Computed values

We ran r2SCAN on the (01-12) surface of Ni25Si9 in P-3 (no spin) and found that its surface energy is 2.30 J/m².
When a BaPt(101̄2) slab in #194 is calculated with r2SCAN+rVV10, the surface energy is 0.87 J/m².
When the (001) surface of LiMg2InTe4 in I-42m is calculated with r2SCAN+rVV10, the surface energy is 0.59 J/m².
When a Na₂CaP₂O₇(010) slab in #2 is calculated with r2SCAN (remark: perhaps lowered by a distortion), the surface energy is 0.60 J/m².
When a GeSiB₅(100) slab in #8 is calculated with r2SCAN (remark: may be polar), the surface energy is 2.19 J/m².
We ran r2SCAN on a Nb₄FeGa(101) slab in #124 and found that its surface energy is 2.37 J/m².
When a (100)-oriented surface of HgRhSiO₄(OH) in #62 is calculated with PBEsol (remark: may be polar), the surface energy is 0.76 J/m².
When a LiLa₂BiO₆(001) slab in #14 is calculated with r2SCAN (remark: may be polar), the surface energy is 1.62 J/m².
We ran r2SCAN on a TaNbB₂(001) slab in #38 and found that its surface energy is 3.79 J/m².
We ran r2SCAN+rVV10 on a ZrTe₄(110) slab in #124 and found that its surface energy is 0.28 J/m².
When a W₂AlSi₃(101) slab in #99 is calculated with r2SCAN, the surface energy is 2.48 J/m².
We ran r2SCAN on a CdZnO₂(101̄7) slab in #166 and found that its surface energy is 0.97 J/m².
When a BaAu₂O₂(105) slab in #141 is calculated with r2SCAN+rVV10 (remark: may be polar), the surface energy is 0.91 J/m².
We ran r2SCAN on a Sr₁₂PbBi₅PtSc₅O₃₆(011̄) slab in #1 (remark: may be polar) and found that its surface energy is 1.30 J/m².
When a CaMg₂Zn₁₂GeF₃₂(100) slab in #5 is calculated with r2SCAN+rVV10, the surface energy is 0.80 J/m².
We ran r2SCAN on a MgAgIn(311) slab in #216 and found that its surface energy is 0.74 J/m².
We ran r2SCAN on the (11-20) surface of LaLuO3 in R-3 and found that its surface energy is 1.07 J/m².
When a HgGeSe(101̄) slab in #11 is calculated with r2SCAN+rVV10, the surface energy is 0.38 J/m².
When a K₆Bi₂O(001) slab in #38 is calculated with r2SCAN+rVV10, the surface energy is 0.30 J/m².
When an Al₂SbAs(010) slab in #26 is calculated with r2SCAN+rVV10, the surface energy is 0.74 J/m².
When a Ga₅Al₃GeO₁₄(101̄1) slab in #146 is calculated with r2SCAN (remark: may be polar), the surface energy is 1.53 J/m².
When a Pd₂Bi(112̄0) slab in #194 is calculated with r2SCAN+rVV10 (remark: perhaps lowered by a distortion), the surface energy is 0.92 J/m².
We ran r2SCAN on a TaNiB₂(201) slab in #62 (treated as non-magnetic) and found that its surface energy is 3.07 J/m².
We ran r2SCAN+rVV10 on a Cs₂Cu₃Au₃S₄(001) slab in #2 (terminated at a different atomic plane) (remark: may be polar) and found that its surface energy is 0.59 J/m².